1. orthorhombic BiCuO$_3$ (Pnma), conduction-band electrons: HSE06 + SOC Seebeck coefficient at 300 K (doping 1e+18 per cm³) -664 μV/K, Seebeck coefficient at 300 K (doping 1e+19 per cm³) -466 μV/K, Seebeck coefficient at 300 K (doping 1e+20 per cm³) -271 μV/K, Seebeck coefficient at 300 K (doping 1e+21 per cm³) -99 μV/K
2. orthorhombic Ca$_2$NiPt$_2$ (Immm): PBEsol + SOC highest phonon energy 34 meV